According to DFT-HSE06, Cu3Ta2O8 (copper tantalum oxide) (P-1, #2) (remark: not the ground state) has a Debye temperature from elastic constants of 414.8 K. At the DFT-HSE06 level, Mg2LaPd intermetallic (Cmcm, #63) shows a Debye temperature from elastic constants of 255.9 K. At the DFT-PBEsol level, Zr6GaSb2 (zirconium gallium antimonide) (P-62m, #189) shows a Debye temperature from elastic constants of 347.5 K. At the DFT-PBEsol level, La6GeTe5 (C2/m) shows a Debye temperature from elastic constants of 220.2 K.